Calculated properties

formula & symmetry & method & compression modulus [GPa] & measured \\
\hline
Ta3VC2P2 & P-3m1 & PET-MAD-S 1.6 (machine-learned potential) & 211 & - \\
CuCa3N2O & P4/mmm, No. 123 & GGA-PBEsol & 99 & - \\
intermetallic Zr4CuZnGa2 & R-3m, No. 166 & PET-OMat-S (machine-learned potential) & 109 & - \\
intermetallic CoPt5 & C2/m, No. 12 & EAM (force field) & 283 & - \\
K2NaBi & P63/mmc & GGA-PBEsol & 14 & - \\
Fe6CoNi5 & P2/m & EAM (force field) & 139 & - \\
indium zinc telluride In2ZnTe2 & P2_1/m, No. 11 & PET-OMAD-S (machine-learned potential) & 40 & - \\
intermetallic MnPt6In & P4/mmm, No. 123 & PET-OMat-S (machine-learned potential) & 186 & - \\
Nb8Ru & I4/mmm & PET-MAD-S 1.6 (machine-learned potential) & 129 & - \\
intermetallic NbIr2Co & Amm2, No. 38 & PET-OMat-S (machine-learned potential) & 277 & - \\
antimony & C2/m, No. 12 & HSE06+D3(BJ) & 50 & Sb (R-3m): bulk modulus = 38.3 GPa (298 K, isothermal) \\
intermetallic CrGaAl2 & I4/mmm, No. 139 & PET-OMat-S (machine-learned potential) & 109 & - \\